Formula; Symmetry; Case; Method; Remark; Result
TiSnTe4; P2/m; with the lattice vectors of ZrSnTe4; LDA; -; electronic DOS in a window of about ±0.2 eV centered on the Fermi energy 0.564 states/eV per atom
orthorhombic PtGe; -; -; TPSS; -; electronic DOS in a window of about ±0.2 eV centered on the Fermi energy 0.259 states/eV per atom
V3SnS8; -; atomically thin sheet; r2SCAN; doubtful; electronic DOS in a window of about ±0.2 eV centered on the Fermi energy 0.429 states/eV per atom
ReSTe; P-6m2; -; rev-vdW-DF2; -; electronic DOS in a window of about ±0.2 eV centered on the Fermi energy 0.853 states/eV per atom
PtAuSn6Bi2; C2; -; PBEsol; -; electronic DOS in a window of about ±0.2 eV centered on the Fermi energy 0.430 states/eV per atom
SnGe3; P3m1; +4.5% shear strain between [1-100] and [0001]; r2SCAN; -; electronic DOS in a window of about ±0.2 eV centered on the Fermi energy 0.053 states/eV per atom
WHfSSe3; P3m1; -; LDA (VWN); -; electronic DOS in a window of about ±0.2 eV centered on the Fermi energy 0.181 states/eV per atom
LaSb2As3; P-6m2; -; PBE; doubtful; electronic DOS in a window of about ±0.2 eV centered on the Fermi energy 0.336 states/eV per atom
CuHfN2; P3m1; -3% uniaxial deformation along [0001]; rSCAN; -; "electronic DOS in a window of about ±0.2 eV centered on the Fermi energy 0.813 states/eV per atom; average Fermi velocity 2.662 10⁵ m/s"
Fe7Co; Im-3m; -3% uniaxial deformation along [110]; PBEsol; -; "electronic DOS in a window of about ±0.2 eV centered on the Fermi energy 0.786 states/eV per atom; spin polarization near the Fermi level 27.37 %; maximum local spin moment 2.452 μ_B"
Ti3Ir3GeSi2; P-6; -; PBE; -; electronic DOS in a window of about ±0.2 eV centered on the Fermi energy 0.711 states/eV per atom
LaYN2; P4/mmm; -; PBE; doubtful; electronic DOS in a window of about ±0.2 eV centered on the Fermi energy 0.063 states/eV per atom